PBEsol predicts that Ag substituting for In (site 1 of 2) in PtPd12In3 (P4/mmm) (1 in 6) has a substitutional energy of 1.85 eV.